Calculated properties

magnesium boron nitride (Mg3BN3) in P4/mmm, -1.5% biaxial strain in the (001) plane by vdW-DF-cx → energy relative to the unstrained cell 4.569 meV/atom, mean in-plane stress, positive in tension -4.560 GPa
Sn2Si2Ge in R3m, -1.6% uniaxial strain along [0001] by PET-OMat-S (machine-learned potential) → energy relative to the unstrained cell 2.214 meV/atom, uniaxial stress, positive in tension -1.652 GPa
SnGe2C in R3m, +2% biaxial strain in the (0001) plane by PET-OMAD-S (machine-learned potential) → energy relative to the unstrained cell 9.401 meV/atom, mean in-plane stress, positive in tension 3.812 GPa
SrLi2SiTe4 in I-42m, +1.6% biaxial strain in the (001) plane by DFT-r2SCAN → energy relative to the unstrained cell 2.226 meV/atom, mean in-plane stress, positive in tension 0.729 GPa
gallium nitride (GaN), -2% biaxial strain in the (10-10) plane by DFT-PBEsol → energy relative to the unstrained cell 12.02 meV/atom, mean in-plane stress, positive in tension -8.018 GPa
w-BN in P63mc, +1.2% uniaxial strain along [11-20] by DFT-r2SCAN → energy relative to the unstrained cell 2.333 meV/atom, uniaxial stress, positive in tension 11.03 GPa
Ba2MnTeO6 in Fm-3m, +1.5% biaxial strain in the (001) plane, other dimensions held by DFT-PBEsol (remark: not the ground state; doubtful: two programs disagree under PBEsol) → energy relative to the unstrained cell 5.061 meV/atom
alpha-beryllium oxide, +2% uniaxial strain along [1-100], other dimensions held by DFT-r2SCAN → energy relative to the unstrained cell 3.837 meV/atom, uniaxial stress, positive in tension 8.842 GPa